formula & system & functional & remark & result \\
\hline
(0001) face of alpha-quartz SiO$_2$ bearing 9.7 fluorine atoms per square nanometer & etch step (*O)2SiF2 + HF(g) → (*O)SiF3 + *OH (HF breaking the Si-O back bond), simulation cell of 1.44 nm² & HSE06-D3(BJ)//r²SCAN+rVV10 with a ωB97M-V cluster correction & not checked against measurements & initial-state adsorption energy E$_{ad}$ (negative for binding) -0.26 eV; E$_{rxn}$ (product minus isolated reactants) -0.01 eV \\
the gas-phase dissociative ionization e⁻ + MoOCl(OH) → MoOCl + OH⁺ + 2 e⁻ & - & ωB97M-V//ωB97X-D3(BJ) & not checked against measurements & thermodynamic energy threshold E$_{thr}$ at 0 K 17.54 eV \\